First-principles data

1. amorphous SiO2 with 4.1 OH per nm², reaction O-H* + O-ZnCl* → (O)2Zn* + HCl (later ligand exchange; following O-H* + ZnCl2 → O-ZnCl* + HCl; the grafted Zn is bonded to one O and one OH of the surface), 1.45 nm² cell: rev-vdW-DF2//r2SCAN+rVV10 (remark: r2SCAN+rVV10 missed its lab check on barriers; a lower path may exist; may be largely strain; one patch of a glass that a learned potential made; the saddle may be that of another motion) Ea 1.55 eV, reverse reaction barrier relative to the adsorbed product state 0.20 eV, effective energy barrier including the desorption step (largest climb from any state to any later state) 1.87 eV
2. gaseous RuCl2F2: ωB97X-D3(BJ) dipole moment μ 0.35 D
3. amorphous Ga-Zn oxide (Ga:Zn = 1:2), Zn atom (bonded to 4 O; 3.43 Å from the defect) at an O vacancy (charge 0; the missing O was bonded to 3 Ga; nearest metals Ga at 1.4 Å, Ga at 1.7 Å, Ga at 2.4 Å, Zn at 3.4 Å and Zn at 3.7 Å): LAK on r2SCAN geometries (remark: such values missed their lab check; a learned potential made the glass; includes a lasting rearrangement of the glass) ⁶⁷Zn C_Q -17.5 MHz
4. amorphous multicomponent oxide with In, Ga and Zn cations in a mole ratio of 1:3:6, O atom (of those within 4 Å) whose 1s level changes most at an O vacancy (charge 0): LAK with a full core hole on r2SCAN geometries (remark: such values missed their lab check; a learned potential made the glass; some sites may ionize in a larger cell; some sites include a lasting rearrangement of the glass) O K-edge absorption onset averaged over the 9 sites bonded to 1 Ga and 3 Zn (0.25 Mb threshold, 1 eV broadening, calibrated to the measured ZnO peak) 531.97 eV, ⟨E_onset⟩ of the O K edge (mean of 5 sites coordinated to 1 In + 1 Ga + 2 Zn, σ_abs = 0.25 Mb, broadening 1 eV, aligned to exp. ZnO peak) 531.91 eV, O K-edge absorption onset averaged over the 3 sites bonded to 1 In and 3 Zn (0.25 Mb threshold, 1 eV broadening, calibrated to the measured ZnO peak) 531.56 eV, 33-site mean of the normalised first moment M1/M0 of the O K-edge XAS (528–548 eV integration window, 1 eV broadening, calibrated against the measured ZnO peak) 538.56 eV, centre of gravity of the oxygen K-edge X-ray absorption from 528 to 548 eV, with 1 eV broadening and the energy scale set by the measured ZnO peak, smallest of 33 site values 538.11 eV, center of gravity of the O K-edge absorption spectrum between 528 and 548 eV (broadened by 1 eV, calibrated against the measured peak of ZnO, highest of 33 sites) 539.24 eV
5. Si on Hf's site near the interface of HfO2 on Si(001), 6.2 Å into the amorphous HfO2 film, measured from interface 1 (top (001) surface of Si in contact with HfO2), site with 6-fold coordination to O: HSE06 (remark: one site in one model) total spin moment in charge state 0 0.00 μ_B, shortest interatomic distance from the Si atom to a bonded neighbour, O, charge state 0 1.603 Å, IAO partial charge on Si (charge state 0) 1.67 e
6. borophosphosilicate glass (Si28B6P4O75, B:P:Si = 3:2:14), reaction B-O + H2S → B-SH + H-O of one molecule with one B-O bond, at a representative 1.38 Å B–O bond, attacked B coordinated by 3 O, leaving O by 1 B and 1 P, B–O–P angle 142°: r2SCAN on r2SCAN+rVV10 geometries (remark: barely checked against measurements; the glass is a bond-switching model; probably about 0.2 eV too low, to judge by coupled cluster on molecules) ΔE‡ (relative to the separated gas molecule and glass) 2.13 eV, barrier height from the molecule's lowest-energy configuration adjacent to the bond 1.94 eV
7. the gas-phase ion-pair formation e⁻ + NiF(iPr-amd) → NiF⁻ + iPr-amd⁺ (rearranged) + e⁻, iPr-amd: N,N'-diisopropylacetamidinato: r2SCAN-D4//ωB97X-D3(BJ) (remark: not checked against measurements; a ground state's spin is unsure) 0 K thermochemical threshold energy 8.17 eV
8. an extra La atom in amorphous Ta39Al14N47, relaxed from the largest voids, mean over sites: r²SCAN (remark: a learned potential made the glass) net Bader charge on La at the saddle point of the lowest-barrier jump 1.64 e, Bader volume of La at the saddle point of the lowest-barrier hop 19.2 Å3, atomic magnetic moment of La at the saddle of the minimum-barrier hop 0 μ_B, distance between La and the closest neighboring atom at the saddle point of the lowest-barrier jump 2.37 Å
9. amorphous oxide of In and Zn in the atomic ratio 2:1, H atom (of a hydroxyl; nearest O at 0.979 and 1.96 Å; its O has Zn at 2.12 Å (which has 4 O), In at 2.17 Å (6 O), In at 2.30 Å (6 O)) at interstitial H (charge -1; as a hydroxyl; nearest metals Zn at 2.5 Å, In at 2.5 Å, Zn at 2.5 Å, In at 2.9 Å and Zn at 3.1 Å): LAK on r2SCAN geometries (remark: such values missed their lab check, which had only other elements; a learned potential made the glass; it may ionize in a larger cell; metals trap two of the electrons, and in HSE06 such forms are almost never as stable as charge +1) C_Q(²H) 0.254 MHz, η (EFG) 0.05
10. ZnO (space group P6_3mc) doped with 5.9×10²⁰ cm⁻³ of As replacing 1.39% of the Zn atoms, dopants neutral and periodically arranged, cell fixed at undoped r2SCAN, Wyckoff site symmetry m, no SOC: r²SCAN (remark: not checked against measurements; another form is close in energy, and other methods may prefer it; one dopant per cell can't show mixed charge states) free-electron count per dopant 1
11. CH3N(CH3)CH2CHNCH2 adspecies on the Al termination of NiAl(100): rev-vdW-DF2 minimum bond length from adsorbed-species carbon to surface aluminum 2.08 Å, minimum bond length from adsorbed-species nitrogen to surface aluminum 1.89 Å, longest intra-adsorbate C-N bond length 1.50 Å, d(C–C) in the adsorbate 1.53 Å
12. Si, S_Si–S_Si center, charge +1, spin 1/2, about D3d symmetry, nucleus: S with 3 Si at 2.29 to 2.30 Å, part of the defect, 2.29 Å from the atom with the most spin, mean of 2 alike: DD-PBE0 on HSE06 geometries (remark: probably depends on the cell's size; sensitive to the k-mesh; the isotropic part lacks core polarization) ³³S hfcc a_iso 99.8 MHz, b(³³S) [A∥ = a + 2b] 0.70 MHz
13. vapor-phase elimination of atomic Cl from SbCl2(NiPr2) to give SbCl(NiPr2): r2SCAN-D4//ωB97X-D3(BJ) (remark: not checked against measurements) dissociation energy at 0 K 3.52 eV
14. O at an interstitial site in low-density amorphous InGaZnO4, ρ = 5.53 g cm⁻³, at a site where it rests at charge 0 as a peroxide ion, with O bonded to Zn at 2.06 Å, Ga at 2.28 Å, In at 2.38 Å, and O bonded to Zn at 2.01 Å, In at 2.19 Å: r²SCAN (remark: a learned potential made the glass; not checked against measurements, and a related check on crystals missed; the RPA puts such levels lower in energy; one site in one model) (0/2-) thermodynamic transition level below the conduction band edge 0.71 eV
15. second intermediate in the aqueous cleavage of the Ge-Ge bond of Ge(OH)2-Ge on an edge of a ten-atom cage cut from germanium and capped with H, as on a (100) face (a cluster model of germanium) by HF2⁻, 3 further explicit waters, etchant at 1 mol/L, associative path; at this point: with the bond broken and a new group on the center: ωB97M-V/SMD//B3LYP-D4 IAO net charge q(Ge) of the central atom 1.38 e, intrinsic atomic orbital (IAO) charge of the departing germanium -0.39 e, Wiberg bond index of the newly formed Ge–F bond 0.61
16. GaN(0001) with F at three quarters of a monolayer relative to the top Ga layer, ligand transfer F* + AlCl(CH3)2 → CH3* + AlFCl(CH3), which hands CH3 to a top Ga atom (originally bonded to 3 N and 3 F), 1.40 nm² surface cell: ωB97M-V//r2SCAN+rVV10 (remark: not checked against measurements; the polar slab has an unscreened field) final-state energy before desorption, relative to the separated reactants -4.44 eV, ΔE_rxn (separated reactants → separated products, lowest-energy surface configuration found) -1.01 eV